formula & functional & remark & log10 of the rate constant of the forward reaction in s⁻¹ at 200 °C & log10 of the rate constant of the forward reaction in s⁻¹ at 300 °C & log10 of the rate constant of the forward reaction in s⁻¹ at 400 °C & log10 of the site-normalized backward rate constant in s⁻¹ at unit coverages, 300 °C \\
\hline
the reaction CHCHCHCHC* → CCHCHCHC* + H* on Ru(0001) & harmonic transition-state theory on rev-vdW-DF2 & this method missed its lab check on barriers & 12.3 & 12.5 & 12.6 & 8.1 \\